First-principles data

## LiGeNO (R3m)
SevenNet-l3i5 (machine-learned potential) results
volume: 11.1 Å³/atom